With Tersoff (force field), we obtain for GeSi₃ (space group Fmm2) (biaxially strained by +2% in the (100) plane, cell otherwise fixed) an energy difference ΔE with respect to the unstrained lattice of 9.900 meV atom⁻¹ and a direction-averaged in-plane stress σip (positive for tension) of 3.464 GPa. With EAM (force field), we obtain for AlW3Mo4 (space group P2) (+1.2% shear strain between [010] and [100]) an energy difference ΔE with respect to the unstrained lattice of 0.732 meV atom⁻¹ and a shear stress of 1.218 GPa. With PET-MAD-S 1.6 (machine-learned potential), we obtain for Mg₂Zn₂SeTe₃ (space group Pmm2) (sheared by +1.8% between the [001] and [010] axes) an energy difference ΔE with respect to the unstrained lattice of 0.795 meV atom⁻¹ and a shear stress of 0.464 GPa. Calculations on MgHg₂SeTe₂ (space group P3m1) (sheared by +1.5% between the [0001] and [112̄0] axes) with r2SCAN yield an energy difference ΔE with respect to the unstrained lattice of 0.277 meV atom⁻¹ and a shear stress of 0.179 GPa. Calculations on FePtNi2 (space group R-3m) (+1% uniaxial strain along [0001], other dimensions held) with SevenNet-l3i5 (machine-learned potential) yield an energy difference ΔE with respect to the unstrained lattice of 1.198 meV atom⁻¹ and an applied uniaxial stress (σ > 0 for tension) of 2.954 GPa. With MACE-MPA-0 (machine-learned potential), we obtain for scandium lead zirconium oxide (Sc₂PbZrO₆) (space group Pmn2₁) (ε_[100] = +3%, uniaxial) an energy difference ΔE with respect to the unstrained lattice of 5.228 meV atom⁻¹ and an applied uniaxial stress (σ > 0 for tension) of 4.220 GPa. With CHGNet 0.3.0 (machine-learned potential), we obtain for cubic double perovskite strontium chromium rhenium oxide (under biaxial strain of +1.5% in the (111) plane) an energy difference ΔE with respect to the unstrained lattice of 3.256 meV atom⁻¹ and a direction-averaged in-plane stress σip (positive for tension) of 2.857 GPa. With SevenNet-l3i5 (machine-learned potential), we obtain for B2 AlRu (space group Pm-3m) (-2% uniaxial strain along [111]) an energy difference ΔE with respect to the unstrained lattice of 2.750 meV atom⁻¹ and an applied uniaxial stress (σ > 0 for tension) of -3.434 GPa.